DFT-r2SCAN run on calcium copper sulfide CaCu₂S₂ (space group P3̄m1, trigonal) finished: calculated band gap = 1.60 eV
DFT-PBE run on silver copper tantalum selenide Ag₂CuTaSe₄ (space group P4̄2m, tetragonal) finished: mean electron effective mass = 0.68 m_e
DFT-r2SCAN run on K₄SeS (space group P4/mmm, tetragonal) finished: calculated Kane energy of the transition across the least direct gap = 0.20 eV
DFT-r2SCAN run on AlB2-type BaGa₂ finished: formation energy = -0.58 eV/atom
DFT-r2SCAN run on ZrFeSi (space group Pnma) finished: volume = 15.4 Å³/atom
DFT-r2SCAN run on HgNb3S6 (space group P-6m2) finished: net magnetic moment = 0.00 μB/atom
DD-r2SCANH with spin-orbit coupling run on Rb₂CO₃ (space group P2₁/c, monoclinic) finished: calculated band gap = 8.17 eV
DFT-HSE06 run on SrMgHF3 (space group Cmc21) finished: volume = 13.2 Å³/atom